Simulation summary

CdSnP2 (110)/KMgH3 (110) stack by r2SCAN+rVV10 with HSE06 band edges => valence band offset (CdSnP2 relative to KMgH3) 1.99 eV, conduction band offset (CdSnP2 relative to KMgH3) -0.43 eV